Calculated properties

Compound & Functional & Remark & Result \\
\hline
NaInSe$_{2}$(01$\bar{1}$2) on hexagonal MoTe$_{2}$(0001) & r²SCAN+rVV10 & - & work of separation 0.182 J/m²; shortest distance across 3.49 Å; interface dipole -0.0527 eV \\
BaSe(100) on SrTe(100), lattice match 2 & r²SCAN+rVV10 & - & work of separation 0.319 J/m²; shortest distance across 3.34 Å; interface dipole -0.312 eV \\
P42/mnm IrO2(100) on C2221 Y3TaO7(100) & r²SCAN+rVV10 & this method failed a lab check: work of separation & work of separation 1.29 J/m² \\
Au(111) on Si(111) & r²SCAN+rVV10 & this method failed a lab check: work of separation & work of separation 2.67 J/m² \\